DFT results

At the DFT (r2SCAN) level, La2MnPt4Si3 in P-4m2 shows a DOS at E_F with SOC of 0.47 per eV per atom and a cohesion energy calculated with SO coupling of 5.65 eV atom⁻¹.